compound  symmetry  theory  remark  energy of mixing from SrH2S2 and SrH2Se2 in the P-3m1 structure [meV/atom]
SrH2SeS  P3m1  r2SCAN+D4  -  1.240
Sr2H4Se3S  Cm  CAM-B3LYP  doubtful: it includes the strain energy of another functional's geometry  1.367